{"compound": "rock-salt LiF(100) grown on cubic Ba₂MgWO₆(100)", "method": "r²SCAN+rVV10", "work of separation [J m-2]": 1.32, "minimum interfacial distance [angstrom]": 2.01, "dipole potential step across the interface [eV]": -0.511}
{"compound": "Zr₃Ta₂SiB₈(0001) surface", "space_group": "#187", "method": "DFT-r2SCAN", "E_surf [J m-2]": 2.3}
{"compound": "Sc(0001) on YF₃(010) (β-YF3 structure)", "method": "r²SCAN+rVV10", "remark": "this method failed a lab check: a work of adhesion's change between two substrates", "work of separation [J m-2]": 0.960, "work of adhesion Wad (at most 2γ_metal) [J m-2]": 0.958, "wetting angle [degrees]": 111}
{"compound": "cubic YZn(110) deposited on orthorhombic AlGaN₂(100) [wurtzite (11-20)]", "method": "r²SCAN+rVV10 with HSE06 band edges", "remark": "this method failed a lab check: a barrier's change between two metals on one substrate", "Ec − EF at the interface [eV]": 1.92, "EF − Ev at the interface [eV]": 2.47}
{"compound": "fcc Au(110) grown on β-PbF₂(110), fit 4", "method": "r²SCAN+rVV10", "remark": "this method failed a lab check: work of separation", "work of separation [J m-2]": 0.558}
{"compound": "V(110) on LaScO3(001) (orthorhombic perovskite structure)", "method": "r²SCAN+rVV10", "equilibrium interface separation deq [angstrom]": 1.31}
{"compound": "cubic NaBr(100) grown on orthorhombic BaTiO₃(100)", "method": "r²SCAN+rVV10", "work of separation [J m-2]": 1.05, "minimum interfacial distance [angstrom]": 2.66, "dipole potential step across the interface [eV]": 0.583}
{"compound": "cubic NaF(100) grown on chalcopyrite-type CuPN₂(101)", "method": "r²SCAN+rVV10", "work of separation [J m-2]": 0.615, "minimum interfacial distance [angstrom]": 1.95, "dipole potential step across the interface [eV]": -1.55}